Relaxed structures from a DFT study of a Ga vacancy near the interface of Al2SiO5 on GaN(0001)

They can include metastable forms and reference structures, such as a clean host or a free molecule. Learned potentials proposed many of the starting structures, and made any amorphous part.

A periodic cell (Al30Ga74H4N75O76Si15, charge +3), relaxed in r2SCAN:
274
Lattice="11.4785 0 0 -0.4415 11.47 0 0.5053 -0.5656 23.5528" pbc="T T T"
N 3.551 0.911 0.027
N 2.627 3.951 0.049
Ga 3.555 7.491 0.02
N 0.959 10.119 0.035
N 0.415 1.647 0.056
N 10.241 7.822 0.065
N 7.166 8.536 0.108
N 9.338 10.838 0.082
N 7.957 5.572 0.198
Ga 8.428 0.711 0.489
Ga 5.351 1.48 0.492
Ga 5.81 9.823 0.534
Ga 10.635 2.997 0.614
Ga 7.511 3.712 0.557
Ga 4.437 4.472 0.619
Ga 1.343 5.263 0.564
Ga 9.806 5.98 0.598
Ga 0.539 8.326 0.627
Ga 2.778 10.544 0.552
Ga 2.195 2.182 0.662
Ga 6.531 6.804 0.729
Ga 8.887 9.051 0.71
Ga -0.37 11.364 0.704
N 8.482 0.675 2.478
N 5.393 1.416 2.479
N 7.582 3.723 2.533
N 4.474 4.41 2.523
N 1.399 5.272 2.536
N 5.866 9.882 2.526
N 2.739 10.604 2.54
N 2.257 2.182 2.594
N 10.672 2.962 2.573
N 9.77 6.031 2.577
N 0.561 8.327 2.573
N 8.915 9.069 2.636
N -0.354 11.351 2.627
N 6.47 6.742 2.854
Ga 5.802 3.241 3.142
Ga 6.747 0.235 3.177
Ga 3.629 0.976 3.183
Ga 0.512 1.686 3.239
Ga 8.906 2.453 3.179
Ga 2.769 3.997 3.165
Ga 11.089 4.722 3.206
Ga 10.223 7.798 3.243
Ga 9.351 10.89 3.231
Ga 8.033 5.451 3.256
Ga 1.57 6.94 3.323
Ga 7.155 8.657 3.279
Ga 4.17 9.665 3.283
Ga 0.992 10.117 3.251
N 5.226 6.635 3.472
N 5.183 6.447 4.803
N 6.749 0.181 5.132
N 3.655 0.933 5.14
N 8.953 2.454 5.13
N 5.878 3.232 5.109
N 2.773 3.998 5.129
N 11.19 4.751 5.144
N 4.109 9.369 5.141
N 0.561 1.694 5.183
N 8.129 5.495 5.177
N 1.916 7.051 5.155
N 10.314 7.822 5.176
N 7.215 8.62 5.188
N 1.016 10.121 5.183
N 9.397 10.889 5.168
Ga 3.682 7.582 5.73
Ga 11.597 -0.08 5.847
Ga 8.52 0.688 5.814
Ga 5.418 1.445 5.787
Ga 2.325 2.199 5.816
Ga 10.713 2.968 5.801
Ga 7.641 3.712 5.8
Ga 4.527 4.396 5.753
Ga 1.463 5.234 5.823
Ga 9.89 6.024 5.81
Ga 6.875 6.811 5.791
Ga 8.994 9.116 5.832
Ga 5.888 9.885 5.842
Ga 0.58 8.366 5.86
Ga 2.757 10.646 5.853
N 8.534 0.683 7.748
N 5.413 1.467 7.718
N 10.73 2.977 7.737
N 7.638 3.727 7.73
N 4.544 4.533 7.668
N 1.47 5.274 7.738
N 9.875 6.038 7.731
N 6.744 6.794 7.698
N 3.7 7.549 7.659
N 11.601 -0.097 7.796
N 2.341 2.208 7.769
N 0.613 8.355 7.782
N 8.976 9.09 7.762
N 5.861 9.871 7.757
N 2.783 10.614 7.785
Ga 8.096 5.524 8.328
Ga 6.752 0.209 8.363
Ga 3.676 0.927 8.426
Ga 0.556 1.698 8.411
Ga 8.975 2.467 8.4
Ga 5.861 3.251 8.371
Ga 2.787 4.006 8.399
Ga 11.186 4.752 8.386
Ga 4.988 6.285 8.399
Ga 1.936 7.053 8.388
Ga 10.316 7.818 8.395
Ga 7.198 8.581 8.381
Ga 4.103 9.322 8.429
Ga 1.022 10.143 8.497
Ga 9.386 10.868 8.455
N 8.107 5.549 10.238
N 6.743 0.229 10.269
N 8.981 2.487 10.345
N 5.841 3.272 10.302
N 11.2 4.753 10.317
N 4.97 6.261 10.337
N 1.938 7.053 10.308
N 10.346 7.81 10.315
N 7.175 8.563 10.3
N 3.673 0.916 10.377
N 0.535 1.692 10.36
N 2.778 4.007 10.352
N 4.097 9.291 10.371
N 9.342 10.85 10.419
N 1.014 10.172 10.486
Ga 5.437 1.467 10.946
Ga 2.32 2.205 10.893
Ga 7.629 3.794 10.867
Ga 9.864 6.038 10.878
Ga 6.749 6.776 10.902
Ga 5.875 9.881 10.896
Ga 8.471 0.708 10.982
Ga 10.731 3.003 11.002
Ga 1.465 5.301 10.972
Ga 0.622 8.322 10.953
Ga 8.941 9.011 11.026
Ga 11.521 -0.064 11.068
Ga 4.533 4.514 11.059
Ga 3.672 7.518 11.122
Ga 2.847 10.594 11.126
H 9.02 8.604 12.493
O 6.052 10.357 12.593
O 2.275 2.074 12.747
O 7.599 3.824 12.708
O 9.809 5.662 12.709
O 6.844 6.386 12.676
O 1.019 8.202 12.748
O 8.388 1.081 12.836
O 5.495 1.816 12.797
O 11.129 0.371 12.907
O 11.137 3.156 12.889
O 4.187 4.165 12.909
O 1.197 5.463 12.858
O 3.601 7.05 12.888
O 3.337 10.484 12.888
Al 7.153 2.253 13.42
Al 0.653 1.778 13.528
Al 11.158 4.83 13.509
Al 8.209 5.424 13.524
Al 3.904 2.237 13.593
Al 2.178 6.65 13.795
Al 9.547 0.177 13.889
O 8.179 10.088 14.006
Si 6.491 10.081 14.083
Si 0.592 8.833 14.18
Al 6.364 7.049 14.277
Si 4.301 4.768 14.448
Si 2.9 10.816 14.392
O 10.527 8.876 14.456
O 1.369 10.216 14.459
O 8.142 7.03 14.605
O 5.958 8.659 14.607
O 3.513 0.916 14.684
Al 8.868 8.621 14.833
O 8.774 4.48 14.903
O 5.569 5.614 14.859
O 6.52 -0.274 15.142
O 7.187 2.399 15.09
O 4.15 3.244 15.118
O 2.941 5.469 15.094
O 1.193 7.548 15.07
O 0.838 1.756 15.194
O 11.193 5.273 15.275
O 9.769 0.766 15.461
O 3.588 10.289 15.847
Si 9.77 4.783 16.062
Al 0.096 6.793 16.404
O 8.634 9.186 16.417
Al 1.119 0.968 16.641
Si 6.75 2.442 16.58
Al 5.21 11.058 16.624
Al 3.792 2.327 16.678
O 5.404 1.492 16.837
Al 2.686 4.972 16.935
O 0.783 10.694 16.912
Al 9.519 1.311 17.021
O 10.072 3.443 16.974
O 9.697 6.157 16.971
O 1.613 3.547 17.069
O 6.616 3.888 17.234
O 2.763 1.038 17.325
O 11.184 8.216 17.343
O 1.45 6.199 17.391
Al 2.678 10.683 17.388
O 7.828 1.617 17.556
O 3.981 3.858 17.679
O 3.898 6.663 17.667
O 6.544 10.106 17.736
O 6.693 6.818 17.752
Si 8.162 9.685 17.818
O 11.282 1.428 17.949
Al 11.622 3.294 17.87
Si 0.407 9.483 17.943
O 9.386 -0.299 18.209
Al 8.423 6.769 18.208
O 2.04 9.097 18.16
O 4.241 10.816 18.208
Al 2.399 7.358 18.362
Si 5.293 6.912 18.508
Al 5.516 4.058 18.564
O 8.447 8.458 18.848
Al 5.477 10.1 19.201
O 11.253 10.188 19.222
Al 10.744 0.13 19.265
O 8.76 5.354 19.287
O 4.953 8.308 19.349
Al 7.501 1.709 19.386
O 11.261 4.112 19.393
O 5.328 5.575 19.537
O 9.092 2.575 19.55
O 6.152 2.797 19.636
Si 9.635 4.131 19.759
O 7.14 0.024 19.943
O 2.08 6.993 19.979
O 10.617 0.886 20.919
O 5.323 10.047 21.083
O 2.272 4.693 21.222
O 1.714 -0.373 21.311
O 1.348 2.541 21.285
O 9.348 7.24 21.335
Al 4.578 8.427 21.301
O 7.574 1.893 21.37
O 4.554 2.586 21.413
O 9.962 3.872 21.394
Al 0.374 4.195 21.427
Al 5.637 5.816 21.405
O 0.323 6.055 21.445
Si 2.248 6.317 21.408
O 6.299 7.448 21.356
O 2.899 9.038 21.36
O 7.998 9.788 21.408
Al 9.353 2.141 21.532
Si 6.182 2.893 21.514
O 6.669 4.437 21.507
O 3.973 6.654 21.546
O 0.191 8.644 21.459
Si 6.745 10.786 21.485
Al 7.881 8.07 21.721
Al 0.768 0.972 21.752
Al 2.985 3.179 21.751
Si 1.486 9.589 21.798
Si 10.841 7.312 21.858
H 4.017 0.355 22.557
H 9.847 10.198 22.615
H 8.368 5.059 22.732
N 7.145 -0.372 23.273
N 2.204 6.49 23.322
N 9.406 1.922 23.437
N 6.26 2.675 23.424
N 11.617 4.164 23.468
N 5.409 5.659 23.545
N 4.586 8.723 23.516

A periodic cell (Al30Ga74H4N75O76Si15, charge +4, net moment 1 μB), relaxed in r2SCAN:
274
Lattice="11.4785 0 0 -0.4415 11.47 0 0.5053 -0.5656 23.5528" pbc="T T T"
N 3.631 0.968 0.019
N 0.499 1.664 0.048
N 7.264 8.583 0.038
N 2.712 3.978 0.063
N 8.075 5.558 0.067
N 10.357 7.85 0.083
N 9.421 10.858 0.075
Ga 8.502 0.717 0.492
Ga 5.432 1.489 0.496
Ga 7.59 3.725 0.529
N 4.914 6.336 0.527
Ga 3.524 7.636 0.522
Ga 10.709 2.993 0.635
Ga 4.49 4.468 0.635
Ga 1.439 5.296 0.609
Ga 9.897 5.999 0.595
Ga 0.679 8.361 0.568
Ga 5.901 9.841 0.563
Ga 2.853 10.636 0.591
Ga 2.267 2.204 0.679
Ga 6.762 6.844 0.739
Ga 8.972 9.074 0.708
Ga -0.292 11.375 0.69
N 2.902 8.021 2.372
N 1.289 8.416 2.413
N 8.503 0.649 2.486
N 5.465 1.447 2.485
N 7.647 3.719 2.511
N 5.83 9.847 2.535
N 2.821 10.785 2.543
N 2.297 2.194 2.61
N 10.707 2.937 2.588
N 4.465 4.229 2.551
N 1.422 5.219 2.576
N 9.871 5.996 2.568
N 6.865 6.826 2.632
N 8.979 9.101 2.637
N -0.304 11.332 2.62
Ga 6.744 0.162 3.175
Ga 3.706 1.016 3.212
Ga 0.55 1.67 3.243
Ga 8.935 2.432 3.173
Ga 5.928 3.199 3.203
Ga 11.144 4.7 3.232
Ga 8.024 5.477 3.209
Ga 7.116 8.573 3.242
Ga 4.03 9.441 3.179
Ga 1.129 10.194 3.229
Ga 9.394 10.887 3.236
Ga 2.717 3.952 3.254
Ga 9.993 7.697 3.34
Ga 1.864 6.831 3.395
N 6.737 0.159 5.14
N 8.943 2.442 5.136
N 5.873 3.208 5.148
N 4.077 9.343 5.132
N 3.658 0.937 5.172
N 0.56 1.673 5.193
N 2.746 3.969 5.19
N 11.165 4.73 5.178
N 8.09 5.497 5.167
N 10.278 7.807 5.209
N 7.185 8.594 5.197
N 1.018 10.104 5.173
N 9.391 10.873 5.192
N 4.968 6.273 5.337
N 1.869 7.016 5.26
Ga 0.126 -0.103 5.825
Ga 8.493 0.678 5.792
Ga 5.419 1.436 5.798
Ga 2.325 2.183 5.835
Ga 10.703 2.941 5.796
Ga 7.627 3.714 5.793
Ga 4.527 4.456 5.769
Ga 9.845 5.984 5.82
Ga 6.761 6.783 5.752
Ga 3.65 7.582 5.807
Ga 0.576 8.345 5.836
Ga 8.934 9.109 5.838
Ga 5.835 9.857 5.795
Ga 2.777 10.626 5.829
Ga 1.436 5.215 5.87
N 5.397 1.442 7.745
N 10.707 2.957 7.747
N 7.616 3.72 7.741
N 4.513 4.488 7.731
N 6.721 6.776 7.727
N 11.593 -0.106 7.795
N 8.496 0.681 7.752
N 2.318 2.187 7.797
N 1.44 5.251 7.788
N 9.847 6.02 7.757
N 3.651 7.555 7.753
N 0.576 8.346 7.796
N 8.944 9.081 7.824
N 5.822 9.856 7.759
N 2.755 10.603 7.79
Ga 8.057 5.514 8.328
Ga 7.12 8.552 8.329
Ga 6.72 0.182 8.362
Ga 3.652 0.908 8.421
Ga 0.541 1.69 8.403
Ga 8.947 2.467 8.383
Ga 5.833 3.23 8.368
Ga 2.769 3.982 8.409
Ga 11.162 4.726 8.39
Ga 4.95 6.258 8.395
Ga 1.903 7.036 8.402
Ga 10.311 7.785 8.365
Ga 4.061 9.316 8.438
Ga 9.377 10.909 8.377
Ga 1.007 10.13 8.486
N 6.711 0.2 10.3
N 8.954 2.48 10.346
N 5.816 3.248 10.313
N 11.164 4.745 10.33
N 8.072 5.535 10.254
N 1.896 7.04 10.328
N 7.133 8.548 10.333
N 3.64 0.896 10.39
N 0.508 1.684 10.364
N 2.745 3.993 10.367
N 4.942 6.245 10.357
N 10.303 7.805 10.393
N 4.059 9.281 10.393
N 9.326 10.881 10.417
N 0.986 10.159 10.506
Ga 8.918 9.052 10.567
Ga 5.395 1.462 10.941
Ga 2.296 2.197 10.885
Ga 7.592 3.773 10.855
Ga 9.82 5.995 10.89
Ga 6.705 6.734 10.915
Ga 5.806 9.877 10.888
Ga 8.43 0.731 10.965
Ga 10.705 2.992 10.992
Ga 4.5 4.491 11.046
Ga 1.438 5.282 10.968
Ga 0.624 8.317 10.973
Ga 11.522 -0.06 11.063
Ga 3.643 7.497 11.125
Ga 2.822 10.587 11.144
O 6.104 10.149 12.634
O 2.239 2.079 12.743
O 7.555 3.805 12.703
O 9.779 5.665 12.73
O 6.857 6.424 12.708
O 8.331 1.039 12.845
O 5.456 1.764 12.807
O 1.02 8.158 12.765
O 11.086 0.381 12.901
O 11.093 3.143 12.89
O 4.171 4.126 12.897
O 1.175 5.447 12.852
O 3.587 7.046 12.896
H 8.029 9.792 12.948
O 3.352 10.442 12.91
Al 7.095 2.243 13.421
Al 0.638 1.785 13.512
Al 11.145 4.818 13.493
Al 8.175 5.386 13.51
Al 3.867 2.223 13.597
Al 2.143 6.657 13.774
Al 9.557 0.29 13.906
O 8.162 9.985 13.893
Si 0.547 8.803 14.175
Si 6.275 9.983 14.185
Al 6.338 6.99 14.337
O 10.451 8.861 14.322
Si 4.252 4.741 14.426
O 1.302 10.204 14.411
Si 2.839 10.8 14.387
O 8.121 7.027 14.646
O 3.423 0.9 14.658
O 5.847 8.569 14.744
O 8.695 4.452 14.893
O 5.544 5.547 14.85
O 2.907 5.481 15.047
Al 8.9 8.536 14.97
O 7.122 2.313 15.092
O 4.07 3.234 15.119
O 1.116 7.525 15.081
O 6.472 -0.329 15.211
O 0.702 1.668 15.18
O 11.167 5.211 15.261
O 9.636 0.697 15.524
O 3.522 10.277 15.837
Si 9.735 4.713 16.021
O 8.462 9.402 16.338
Al 11.552 6.714 16.433
Al 1.004 0.812 16.586
Si 6.655 2.42 16.576
Al 5.547 -0.326 16.693
Al 3.551 2.374 16.702
O 5.27 1.518 16.839
O 10.071 3.327 16.835
O 1.715 3.477 16.88
Al 2.709 5.011 16.89
O 9.676 6.082 16.938
O 0.698 10.56 16.853
Al 9.452 1.374 17.067
O 6.543 3.896 17.155
O 2.639 0.955 17.286
O 11.058 8.162 17.29
O 1.433 6.164 17.416
Al 2.576 10.617 17.37
O 3.863 6.581 17.458
O 6.741 6.824 17.498
O 7.736 1.655 17.594
Al 11.685 3.231 17.683
O 3.914 3.857 17.715
Si 8.11 9.761 17.838
O 11.29 1.389 17.901
Si 0.32 9.394 17.936
O 6.5 10.227 17.871
O 1.957 9.013 18.138
O 9.362 -0.266 18.227
Al 8.421 6.732 18.165
Si 5.309 6.898 18.194
O 4.124 10.784 18.212
Al 2.45 7.312 18.373
Al 5.47 4.031 18.493
O 8.432 8.443 18.733
O 11.317 4.206 19.073
O 4.893 8.2 19.064
Al 5.289 9.896 19.134
O 11.187 10.145 19.194
Al 10.732 0.135 19.279
O 8.777 5.349 19.287
O 5.396 5.625 19.287
O 9.225 2.612 19.411
Al 7.565 1.936 19.464
Si 9.792 4.162 19.641
O 6.145 2.952 19.679
O 2.227 6.955 20
O 7.457 0.367 20.251
O 10.683 0.932 20.907
O 5.493 10.023 20.923
Al 5.613 6.031 20.988
O 1.736 -0.348 21.233
O 1.429 2.582 21.303
O 10.201 3.878 21.26
O 2.432 4.702 21.253
O 9.47 7.251 21.322
O 6.402 7.541 21.252
O 3.016 9.147 21.29
O 4.598 2.392 21.448
O 7.723 2.513 21.372
O 0.328 8.63 21.431
O 8.14 9.791 21.357
Al 9.462 2.217 21.529
O 0.425 6.044 21.452
Si 2.446 6.325 21.455
Si 6.893 10.789 21.461
Si 6.137 3.007 21.586
Al 0.523 4.229 21.562
O 4.114 6.728 21.572
Al 4.644 8.523 21.606
Al 0.835 1.005 21.738
Al 8 8.091 21.693
Al 3.093 3.161 21.765
O 6.104 4.622 21.758
Si 1.582 9.637 21.76
Si 10.965 7.312 21.854
H 4.11 0.454 22.552
H 8.56 5.038 22.6
H 9.911 10.217 22.607
N 7.228 -0.361 23.244
N 2.331 6.504 23.299
N 9.487 1.93 23.424
N 6.311 2.703 23.461
N 11.714 4.171 23.51
N 4.667 8.795 23.495
N 1.566 9.607 23.539

A periodic cell (Al30Ga74H4N75O76Si15, charge +4, net moment 1 μB), relaxed in r2SCAN:
274
Lattice="11.4785 0 0 -0.4415 11.47 0 0.5053 -0.5656 23.5528" pbc="T T T"
N 2.709 4.004 0.018
N 8.013 5.577 0.049
N 10.304 7.85 0.041
N 1.018 10.148 0.02
N 3.602 0.936 0.055
N 0.479 1.699 0.051
Ga 3.628 7.546 0.07
N 9.406 10.902 0.058
Ga 4.507 4.65 0.261
Ga 8.48 0.752 0.484
Ga 5.381 1.519 0.543
Ga 7.532 3.753 0.543
Ga 5.873 9.861 0.498
Ga 10.675 3.034 0.605
Ga 1.402 5.308 0.55
Ga 9.854 6.006 0.567
Ga 6.699 6.902 0.628
Ga 0.604 8.346 0.621
Ga 2.831 10.571 0.551
Ga 2.263 2.22 0.65
N 4.889 6.392 0.685
Ga 8.951 9.107 0.676
Ga -0.305 11.402 0.694
N 8.504 0.702 2.471
N 5.404 1.528 2.534
N 7.595 3.758 2.523
N 1.431 5.283 2.529
N 9.867 6.04 2.537
N 7.069 6.929 2.524
N 5.89 9.925 2.494
N 2.785 10.629 2.537
N 2.317 2.224 2.587
N 10.7 2.977 2.562
N 0.649 8.321 2.568
N 9.001 9.131 2.603
N -0.298 11.376 2.616
N 4.527 4.795 3.118
Ga 6.769 0.262 3.185
Ga 3.655 0.981 3.222
Ga 0.534 1.697 3.241
Ga 8.931 2.471 3.178
Ga 2.637 3.985 3.249
Ga 11.12 4.738 3.207
Ga 8.113 5.493 3.203
Ga 10.278 7.819 3.215
Ga 7.213 8.678 3.23
Ga 9.394 10.918 3.222
Ga 5.907 3.271 3.299
Ga 1.693 6.945 3.346
Ga 4.21 9.678 3.294
Ga 1.031 10.117 3.251
N 4.323 5.884 3.738
N 4.878 6.152 4.98
N 6.741 0.142 5.131
N 8.944 2.439 5.125
N 11.167 4.737 5.145
N 8.08 5.475 5.137
N 4.095 9.32 5.136
N 3.644 0.896 5.164
N 0.547 1.668 5.179
N 5.876 3.162 5.213
N 2.738 3.931 5.18
N 1.871 7.032 5.206
N 10.287 7.807 5.154
N 7.164 8.571 5.154
N 1.003 10.096 5.182
N 9.38 10.866 5.16
Ga 6.792 6.765 5.731
Ga 11.579 -0.11 5.848
Ga 8.509 0.667 5.814
Ga 5.413 1.383 5.83
Ga 10.703 2.948 5.804
Ga 7.643 3.695 5.827
Ga 9.851 6.017 5.797
Ga 3.639 7.551 5.797
Ga 8.954 9.082 5.813
Ga 5.873 9.843 5.842
Ga 2.301 2.149 5.854
Ga 4.511 4.341 5.872
Ga 1.433 5.217 5.858
Ga 0.545 8.341 5.868
Ga 2.741 10.603 5.866
N 8.508 0.658 7.747
N 10.709 2.948 7.738
N 7.62 3.702 7.749
N 9.839 6.015 7.721
N 6.69 6.756 7.658
N 3.66 7.532 7.714
N 8.939 9.059 7.746
N 11.577 -0.126 7.797
N 5.391 1.421 7.752
N 2.312 2.166 7.795
N 4.505 4.474 7.76
N 1.44 5.246 7.767
N 0.576 8.333 7.792
N 5.83 9.837 7.759
N 2.758 10.58 7.798
Ga 8.057 5.507 8.324
Ga 6.735 0.166 8.379
Ga 3.651 0.89 8.448
Ga 0.525 1.664 8.425
Ga 8.955 2.439 8.409
Ga 5.846 3.204 8.401
Ga 2.743 3.964 8.437
Ga 11.147 4.728 8.39
Ga 4.952 6.254 8.418
Ga 1.895 7.033 8.415
Ga 10.282 7.795 8.397
Ga 7.163 8.54 8.367
Ga 9.358 10.835 8.444
Ga 4.075 9.298 8.464
Ga 0.996 10.114 8.51
N 8.073 5.529 10.236
N 6.724 0.191 10.286
N 5.825 3.236 10.324
N 11.163 4.726 10.319
N 1.903 7.031 10.333
N 10.317 7.787 10.322
N 7.15 8.531 10.29
N 3.651 0.892 10.392
N 0.508 1.663 10.373
N 8.957 2.46 10.352
N 2.737 3.976 10.377
N 4.943 6.24 10.352
N 4.067 9.274 10.411
N 9.318 10.822 10.405
N 0.992 10.147 10.504
Ga 2.293 2.172 10.907
Ga 7.609 3.772 10.873
Ga 9.831 6.014 10.877
Ga 6.721 6.752 10.913
Ga 5.857 9.846 10.911
Ga 8.454 0.678 10.982
Ga 5.42 1.432 10.956
Ga 10.704 2.977 11.008
Ga 4.507 4.485 11.04
Ga 1.426 5.275 10.975
Ga 0.591 8.301 10.977
Ga 8.912 8.99 11.022
Ga 11.489 -0.096 11.069
Ga 3.644 7.49 11.137
Ga 2.821 10.583 11.158
H 9 8.644 12.504
O 6.034 10.281 12.619
O 7.583 3.809 12.716
O 9.779 5.642 12.71
O 6.818 6.383 12.693
O 8.368 1.041 12.837
O 5.487 1.786 12.808
O 2.264 2.023 12.765
O 1.004 8.211 12.782
O 11.094 0.333 12.905
O 11.121 3.128 12.898
O 4.164 4.152 12.878
O 1.144 5.463 12.85
O 3.568 7.03 12.907
O 3.309 10.625 12.932
Al 7.148 2.23 13.415
Al 0.625 1.734 13.522
Al 11.123 4.806 13.508
Al 8.182 5.42 13.523
Al 3.9 2.235 13.566
Al 2.118 6.656 13.778
Al 9.523 0.145 13.901
Si 6.465 10.049 14.116
O 8.152 10.061 14.067
Si 0.576 8.845 14.219
Al 6.346 7.047 14.301
Si 4.266 4.778 14.407
O 10.512 8.891 14.505
O 1.365 10.221 14.508
Si 2.875 10.864 14.451
O 8.127 7.027 14.612
O 5.93 8.644 14.679
O 3.523 0.982 14.793
O 8.731 4.493 14.916
O 5.507 5.635 14.862
Al 8.855 8.605 14.881
O 2.853 5.393 15.04
O 7.229 2.347 15.088
O 4.184 3.25 15.067
O 1.171 7.544 15.095
O 6.491 -0.29 15.159
O 0.82 1.636 15.175
O 11.172 5.252 15.278
O 9.72 0.732 15.479
O 3.567 10.315 15.886
Si 9.741 4.787 16.063
Al 0.091 6.779 16.423
Al 3.804 2.188 16.503
O 8.628 9.093 16.501
Si 6.755 2.429 16.559
Al 5.197 11.044 16.645
Al 1.106 1.022 16.702
O 5.422 1.471 16.838
Al 2.493 4.787 16.784
Al 9.471 1.235 17.046
O 1.436 3.407 17.006
O 9.985 3.462 16.996
O 9.711 6.165 16.98
O 0.751 10.723 16.981
O 6.561 3.885 17.17
O 2.762 1.04 17.36
O 1.477 6.133 17.37
O 11.208 8.186 17.401
Al 2.652 10.69 17.435
O 3.855 3.821 17.549
O 3.961 6.957 17.475
O 7.813 1.661 17.603
O 6.758 6.939 17.613
O 6.554 10.15 17.789
Al 11.495 3.266 17.898
Si 8.153 9.676 17.873
O 11.212 1.421 17.987
Si 0.394 9.484 17.988
O 9.365 -0.311 18.228
Al 8.447 6.83 18.177
O 2.024 9.103 18.194
O 4.232 10.828 18.234
Si 5.331 7.086 18.3
Al 2.44 7.352 18.284
Al 5.381 4.083 18.4
O 8.425 8.474 18.944
Al 5.465 10.13 19.221
Al 10.712 0.12 19.301
O 8.701 5.41 19.312
O 5.309 5.662 19.263
O 11.205 10.169 19.264
Al 7.473 1.883 19.408
O 11.255 4.196 19.37
O 5.052 8.345 19.354
O 9.099 2.662 19.561
O 6.078 2.98 19.65
Si 9.642 4.22 19.761
O 2.242 6.953 19.925
O 7.168 0.222 20.04
O 10.604 0.936 20.929
Al 5.577 5.975 20.966
O 5.393 10.094 21.069
O 2.372 4.695 21.211
O 1.716 -0.334 21.301
O 1.344 2.574 21.259
O 9.444 7.263 21.287
O 6.409 7.439 21.305
O 2.941 9.096 21.308
O 8.061 9.88 21.347
O 7.548 2.223 21.37
O 4.484 2.27 21.411
O 9.997 3.954 21.389
Al 0.418 4.231 21.423
O 0.427 6.088 21.416
Si 2.32 6.325 21.384
Al 4.61 8.512 21.37
O 0.272 8.66 21.433
Al 9.358 2.229 21.527
Si 6.013 2.89 21.472
Si 6.797 10.851 21.487
O 4.063 6.698 21.576
Al 7.982 8.144 21.599
Al 0.768 1.006 21.748
Al 3.004 3.135 21.708
O 5.875 4.498 21.757
Si 10.924 7.339 21.84
Si 1.535 9.633 21.783
H 4.099 0.416 22.585
H 8.562 5.023 22.583
H 9.907 10.272 22.59
N 7.192 -0.295 23.263
N 2.283 6.523 23.301
N 9.432 1.969 23.423
N 11.682 4.194 23.445
N 4.648 8.784 23.435
N 6.257 2.706 23.489
N 7.758 8.078 23.533
